Task: estimate the RPBE//rev-vdW-DF2 result for the reaction Si2Cl6* → 2 SiCl3* on Si-terminated C54-TiSi2(111) precovered with 1.7 C6H6 per nm² (1.82 nm² cell) (remark: only an estimate, as no saddle converged).
Answer: energy of the transition state relative to the gas-phase reactant 1.72 eV

Q: What does rev-vdW-DF2 give for dissociation of adsorbed N₂H₄ into 2 adsorbed NH₂ on Rh(211) at a Cl precoverage of 5.6 nm⁻² (lateral cell area: 1.07 nm²) (remark: this method missed its lab check on clean surfaces' barriers; any barrier to entering the layer is left out)?
A: The energy of the transition state relative to the gas-phase reactant is -1.04 eV.

Q: What does r2SCAN+rVV10//rev-vdW-DF2 give for the reaction WBr5* → WBr4* + Br* on Si-terminated tetragonal WSi2(112) precovered with 6.4 Cl per nm² (1.24 nm² cell) (remark: the same calculation in rev-vdW-DF2 missed its lab check on clean surfaces' barriers; the layer has a lower arrangement that the search missed; the surface itself rearranges; the layer rearranges into a higher form than its reference, and a lower one may exist; may include a further rebuilding of the surface; any barrier to entering the layer is left out)?
A: The energy of the transition state relative to the gas-phase reactant is -0.59 eV.

Q: What does RPBE//rev-vdW-DF2 give for Ru(acac)2(CO)₂* → Ru(CH₃C(O)CHC(CH₂)O)(acac)(CO)₂* + H* on B-modified Ru(101̄5) (B coverage 10.6 nm⁻²) (1.69 nm² cell, acac: acetylacetonate) (remark: the search may have missed a lower arrangement of the layer)?
A: The energy of the transition state relative to the gas-phase reactant is 0.61 eV.

Task: estimate the rev-vdW-DF2 result for the reaction SiHCl3* → SiCl3* + H* on Si-terminated tetragonal MoSi2(112) precovered with 5.6 I per nm² (1.24 nm² cell) (remark: this method missed its lab check on clean surfaces' barriers; the barrier may be too high, as the path starts above the reactants' lowest state; the surface itself rearranges; the layer rearranges into a higher form than its reference, and a lower one may exist; the search may have missed a lower arrangement of the layer).
Answer: energy of the transition state relative to the gas-phase reactant 1.81 eV and energy of the transition state less that on the clean surface, both relative to the gas 1.71 eV

Task: estimate the RPBE//rev-vdW-DF2 result for NiCl₂* → NiCl* + Cl* on the Ni-terminated δ-Ni₂Si(100) surface (b < a < c setting) with 13.4 Si/nm² preadsorbed (lateral cell area: 1.05 nm²) (remark: the saddle is mainly another motion than the bond's breaking).
Answer: energy of the transition state relative to the gas-phase reactant -2.26 eV and energy of the transition state less that on the clean surface, both relative to the gas 0.26 eV

Task: estimate the rev-vdW-DF2 result for the reaction AlH3(N(CH3)3)* → AlH2(N(CH3)3)* + H* on Al/Ir-terminated IrAl(110) precovered with 2.9 CH2CHCH2 per nm² (lateral cell area: 1.02 nm²) (remark: this method missed its lab check on clean surfaces' barriers; only an estimate, as no saddle converged).
Answer: energy of the transition state relative to the gas-phase reactant -2.48 eV and energy of the transition state less that on the clean surface, both relative to the gas 1.02 eV

Q: What does RPBE//rev-vdW-DF2 give for H₂O* dissociation to OH* + H* on Cl/Mo(110) with 5.3 Cl atoms/nm² (lateral cell area: 1.12 nm²) (remark: any barrier to entering the layer is left out)?
A: The energy of the transition state relative to the gas-phase reactant is 0.81 eV.